Computed values

Task: estimate the r2SCAN+rVV10 result for FrI2F (space group P4/mmm).
Answer: ⟨q_Bader⟩(Fr) 0.88 e, ⟨q_Bader⟩(I) -0.04 e and ⟨q_Bader⟩(F) -0.81 e

Task: estimate the DFT-r2SCAN result for cubic Y3AlN (space group Pm-3m).
Answer: ⟨q_Bader⟩(Y) 1.48 e, ⟨q_Bader⟩(Al) -2.34 e and ⟨q_Bader⟩(N) -2.09 e